Calculated properties

Within r²SCAN, an In atom (bonded to 5 O; 3.35 Å from the defect) at interstitial H (charge -1; as a hydroxyl; nearest metals In at 2.3 Å, Zn at 2.4 Å, In at 2.6 Å, In at 2.7 Å and In at 3.4 Å) in amorphous mixed oxide of indium, gallium and zinc in the atomic proportions 4:1:1 (remark: not checked against measurements; a learned potential made the glass; it may ionize in a larger cell; metals trap two of the electrons, and in HSE06 such forms are almost never as stable as charge +1; includes a lasting rearrangement of the glass; without the cell's charged background, about 0.2 eV higher per unit of positive charge; with the core hole its sign may differ) is found to have an In 1s binding energy shift in the initial-state approximation, relative to the In mean in the pristine film of 0.23 eV and a ΔE_B(In 1s, initial state) with respect to the same site in the defect-free cell of 0.01 eV.
An In atom (bonded to 5 O; 3.02 Å from the defect) at an O vacancy holding one H (charge +1; as H on metal; the missing O was bonded to 3 In and 1 Ga; nearest metals Ga at 1.9 Å, In at 2.3 Å, In at 2.4 Å, In at 2.5 Å and In at 3.0 Å) in amorphous InGaZnO4 of low density (5.53 g/cm³) was studied in r²SCAN (remark: not checked against measurements; a learned potential made the glass; without the cell's charged background, about 0.2 eV higher per unit of positive charge; with the core hole its sign may differ), where its In 1s binding energy shift in the initial-state approximation, relative to the In mean in the pristine film equals -0.15 eV and its ΔE_B(In 1s, initial state) with respect to the same site in the defect-free cell equals 0.13 eV.
Within r²SCAN, an In atom (bonded to 5 O; 3.06 Å from the defect) at interstitial H (charge +1; as a hydroxyl; nearest metals Ga at 2.4 Å, In at 2.6 Å, In at 2.9 Å, In at 3.1 Å and In at 3.3 Å) in amorphous mixed oxide of indium, gallium and zinc in the atomic proportions 10:1:1 (remark: not checked against measurements; a learned potential made the glass; includes a lasting rearrangement of the glass; without the cell's charged background, about 0.2 eV higher per unit of positive charge; with the core hole its sign may differ) is found to have an In 1s binding energy shift in the initial-state approximation, relative to the In mean in the pristine film of 0.02 eV and a ΔE_B(In 1s, initial state) with respect to the same site in the defect-free cell of -0.02 eV.
Within r²SCAN, an In atom (bonded to 5 O; 3.21 Å from the defect) at interstitial H (charge -1; as a hydroxyl; nearest metals In at 2.6 Å, In at 2.7 Å, In at 3.0 Å, In at 3.2 Å and In at 3.2 Å) in non-crystalline In2O3 (remark: not checked against measurements; a learned potential made the glass; it may ionize in a larger cell; metals trap two of the electrons, and in HSE06 such forms are almost never as stable as charge +1; includes a lasting rearrangement of the glass; without the cell's charged background, about 0.2 eV higher per unit of positive charge; with the core hole its sign may differ) is found to have an In 1s binding energy shift in the initial-state approximation, relative to the In mean in the pristine film of 0.25 eV and a ΔE_B(In 1s, initial state) with respect to the same site in the defect-free cell of 0.34 eV.
An In atom (bonded to 5 O and 1 H; to 6 O without the defect; 2.16 Å from the defect) at an O vacancy holding one H (charge +1; as H on metal; the missing O was bonded to 2 In, 1 Ga and 1 Zn; nearest metals Zn at 1.9 Å, In at 2.2 Å, Ga at 2.4 Å, In at 2.6 Å and Zn at 3.1 Å) in amorphous mixed oxide of indium, gallium and zinc in the atomic proportions 2:1:2 was studied in r²SCAN (remark: not checked against measurements; a learned potential made the glass; without the cell's charged background, about 0.2 eV higher per unit of positive charge; with the core hole its sign may differ), where its In 1s binding energy shift in the initial-state approximation, relative to the In mean in the pristine film equals 0.58 eV and its ΔE_B(In 1s, initial state) with respect to the same site in the defect-free cell equals 0.40 eV.
An In atom (bonded to 5 O; to 6 O without the defect; 2.83 Å from the defect) at interstitial H (charge -1; as a hydroxyl; nearest metals Zn at 2.7 Å, In at 2.8 Å, In at 2.8 Å, In at 2.8 Å and Zn at 2.9 Å) in amorphous In-Ga-Zn oxide (In:Ga:Zn = 5:1:3) was studied in r²SCAN (remark: not checked against measurements; a learned potential made the glass; it may ionize in a larger cell; metals trap two of the electrons, and in HSE06 such forms are almost never as stable as charge +1; includes a lasting rearrangement of the glass; without the cell's charged background, about 0.2 eV higher per unit of positive charge; with the core hole its sign may differ), where its In 1s binding energy shift in the initial-state approximation, relative to the In mean in the pristine film equals 0.18 eV and its ΔE_B(In 1s, initial state) with respect to the same site in the defect-free cell equals 0.08 eV.
An In atom (bonded to 5 O; 2.83 Å from the defect) at interstitial H (charge -1; as a hydroxyl; nearest metals In at 2.7 Å, In at 2.8 Å, In at 2.8 Å, Ga at 2.9 Å and Zn at 3.3 Å) in amorphous mixed oxide of indium, gallium and zinc in the atomic proportions 3:1:2 was studied in r²SCAN (remark: not checked against measurements; a learned potential made the glass; it may ionize in a larger cell; metals trap two of the electrons, and in HSE06 such forms are almost never as stable as charge +1; without the cell's charged background, about 0.2 eV higher per unit of positive charge; with the core hole its sign may differ), where its In 1s binding energy shift in the initial-state approximation, relative to the In mean in the pristine film equals 0.45 eV and its ΔE_B(In 1s, initial state) with respect to the same site in the defect-free cell equals 0.34 eV.
Within r²SCAN, an In atom (bonded to 6 O; 3.88 Å from the defect) at interstitial H (charge -1; as a hydroxyl; nearest metals In at 2.6 Å, In at 2.8 Å, In at 2.8 Å, In at 2.9 Å and Ga at 3.0 Å) in amorphous oxide of In and Ga in the atomic ratio 3:1 (remark: not checked against measurements; a learned potential made the glass; the structure isn't a minimum in HSE06; it may ionize in a larger cell; metals trap two of the electrons, and in HSE06 such forms are almost never as stable as charge +1; includes a lasting rearrangement of the glass; without the cell's charged background, about 0.2 eV higher per unit of positive charge; with the core hole its sign may differ) is found to have an In 1s binding energy shift in the initial-state approximation, relative to the In mean in the pristine film of 0.16 eV and a ΔE_B(In 1s, initial state) with respect to the same site in the defect-free cell of 0.08 eV.